Computed values

YRe4Si2 in P42/mnm, Ge substituting for Si, 1 in 8 / rev-vdW-DF2 (remark: doubtful: it includes the strain energy of another functional's geometry) / substitution energy E_sub: 0.9 eV
rhombohedral In4NiPt2 in R-3m, (10-11) slab, 3.6 Å film / r²SCAN / DOS near E_F (about ±0.2 eV): 0.403 states/eV per atom
rhombohedral Mg5O6Zn in R32, substitutional P on the O site (site 1 of 3), 1 in 24 / HSE (remark: doubtful) / computed largest energy gap near the Fermi level: 1.557 eV
Pb2STe in R3m / HISS / computed electronic band gap: 1.5 eV